Simulation summary

- BaSbF5 in #57: r2SCAN formation enthalpy -3.3 eV atom⁻¹
- Na2BeH4 in #11: the Bethe-Salpeter equation (on r²SCAN's bands) total oscillator strength of the lowest bright exciton 0.55 per nm³, E(S1) − E(T1) 369.4 meV, polarization-maximized oscillator strength of the lowest bright excitonic transition 1.6 per nm³, BSE binding energy of the lowest singlet exciton 1.295 eV, E(first bright exciton) − E(S1) 0.000 meV, energy spacing from the lowest singlet exciton (S1) to the first nondark one 0.000 meV